crystal & symmetry & system & theory & remark & result \\
\hline
hexagonal NbRuGe & No. 187 & - & MGGAC & - & mean density of states in a window of roughly ±0.2 eV centred on E$_F$ 0.475 states/eV per atom; mean carrier speed at the Fermi energy 5.955 10⁵ m/s \\
monoclinic La$_2$ZnGa$_2$ & No. 12 & - & HISS & - & mean density of states in a window of roughly ±0.2 eV centred on E$_F$ 0.383 states/eV per atom \\
(100) tetragonal Au$_3$InSb$_2$ surface & No. 139 & 5.9 Å thin film & r²SCAN+SOC & doubtful & mean density of states in a window of roughly ±0.2 eV centred on E$_F$ 0.447 states/eV per atom \\
(100) orthorhombic LaIrZn surface & No. 62 & 10.6 Å thin film & r2SCAN & - & mean density of states in a window of roughly ±0.2 eV centred on E$_F$ 0.526 states/eV per atom \\
MgScPd4Sn2 & R-3m & (11-20) surface, 11.4 Å film & r2SCAN & - & mean density of states in a window of roughly ±0.2 eV centred on E$_F$ 0.446 states/eV per atom \\
(11$\bar{2}$0) rhombohedral Pd$_2$NiGe$_4$ surface & No. 166 & 3.9 Å thin film & PBEsol & - & mean density of states in a window of roughly ±0.2 eV centred on E$_F$ 0.451 states/eV per atom \\
rhombohedral LaRuCo$_2$ & No. 160 & - & HSE06 & - & mean density of states in a window of roughly ±0.2 eV centred on E$_F$ 0.477 states/eV per atom; spin polarization around the Fermi energy -7.59 %; highest spin moment of any atom 2.035 Bohr magnetons \\
(10$\bar{1}$0) hexagonal AuInBi surface & No. 186 & 7.8 Å thin film & LDA & - & mean density of states in a window of roughly ±0.2 eV centred on E$_F$ 0.440 states/eV per atom \\
(10$\bar{1}$0) rhombohedral SrNiCu$_2$Ga$_4$ surface & No. 166 & 3.6 Å thin film & BEEF-vdW & - & mean density of states in a window of roughly ±0.2 eV centred on E$_F$ 0.520 states/eV per atom \\
Sc3AgAl3Ge2 & P-62m & - & r²SCAN+D3(BJ) & - & mean density of states in a window of roughly ±0.2 eV centred on E$_F$ 0.512 states/eV per atom \\
NbGeTe4 & Cmc21 & sheet, 1 layer & LDA & - & mean density of states in a window of roughly ±0.2 eV centred on E$_F$ 0.486 states/eV per atom \\
monoclinic TaSn$_2$PtSe$_8$ & No. 6 & sheet, 2 monolayers & rVV10 & - & mean density of states in a window of roughly ±0.2 eV centred on E$_F$ 0.213 states/eV per atom \\
(010) orthorhombic CrZrTaC$_3$ surface & No. 44 & 8.9 Å thin film & HSEsol & - & mean density of states in a window of roughly ±0.2 eV centred on E$_F$ 0.166 states/eV per atom; spin polarization around the Fermi energy 12.03 %; highest spin moment of any atom 2.612 Bohr magnetons \\
Mn$_2$Ga$_2$Si & - & (0001) film, slab thickness of about 10 Å, indexed in the ordered cell, Ga atoms nearest the surface replaced with In & r2SCAN & - & mean density of states in a window of roughly ±0.2 eV centred on E$_F$ 0.575 states/eV per atom; spin polarization around the Fermi energy -43.39 %; highest spin moment of any atom 3.094 Bohr magnetons \\
(11$\bar{2}$0) trigonal CaAu$_2$AgZn$_2$ surface & No. 164 & 8.9 Å thin film & LDA & doubtful & mean density of states in a window of roughly ±0.2 eV centred on E$_F$ 0.413 states/eV per atom \\
(010) monoclinic Sr$_3$Ir$_2$Ga$_4$ surface & No. 12 & 4.5 Å thin film & r2SCAN & - & mean density of states in a window of roughly ±0.2 eV centred on E$_F$ 0.469 states/eV per atom \\
(010) orthorhombic Nb$_5$Mo surface & No. 65 & 13.7 Å thin film & LDA (VWN) & - & mean density of states in a window of roughly ±0.2 eV centred on E$_F$ 1.150 states/eV per atom \\
(110) cubic MnFeNiGa surface & No. 216 & 8.0 Å thin film & PBEsol & doubtful & mean density of states in a window of roughly ±0.2 eV centred on E$_F$ 0.869 states/eV per atom; spin polarization around the Fermi energy 41.29 %; highest spin moment of any atom 3.134 Bohr magnetons \\
(001) tetragonal WRh$_4$Pt$_4$ surface & No. 139 & 5.8 Å thin film & LDA & - & mean density of states in a window of roughly ±0.2 eV centred on E$_F$ 1.229 states/eV per atom \\
orthorhombic Pt$_5$NiGe$_4$ & No. 38 & - & PBEsol & - & mean density of states in a window of roughly ±0.2 eV centred on E$_F$ 0.416 states/eV per atom; Voigt–Reuss–Hill shear modulus 56.23 GPa; isotropic Young's modulus in the Voigt–Reuss–Hill (VRH) scheme 153.3 GPa; Poisson's ratio ν$_H$ in the Hill approximation 0.363; longitudinal acoustic velocity (polycrystalline average) 4.290 km s⁻¹; isotropic aggregate V$_S$ 1.990 km s⁻¹ \\
VPd & P4/nmm & (001) surface, 5.9 Å film & BEEF-vdW & doubtful & mean density of states in a window of roughly ±0.2 eV centred on E$_F$ 1.551 states/eV per atom \\
(001) tetragonal ordered YAs$_{0.2}$Sb$_{0.8}$ surface & No. 139 & 15.1 Å thin film & PBEsol & - & mean density of states in a window of roughly ±0.2 eV centred on E$_F$ 0.140 states/eV per atom \\
(100) tetragonal RuNbO$_4$ surface & No. 113 & 4.8 Å thin film & SG4 & - & mean density of states in a window of roughly ±0.2 eV centred on E$_F$ 0.245 states/eV per atom \\
TaNb4Mn5 & P4/mmm & (101) surface, 5.9 Å film & WC & - & mean density of states in a window of roughly ±0.2 eV centred on E$_F$ 1.069 states/eV per atom \\